reaction MoO2I2(g) + Si2H6(g) → Mo(s) + 2 SiO(g) + 3 H2(g) + 2 I(g)
functional: optB88-vdW//rev-vdW-DF2
remark: this method missed its lab check, putting depositions too far uphill
ΔEel for the reaction: 5.39 eV
reaction free energy at 200 °C with each gas at 1 bar: 2.48 eV
reaction free energy at 300 °C with each gas at 1 bar: 1.91 eV
reaction free energy at 400 °C with each gas at 1 bar: 1.34 eV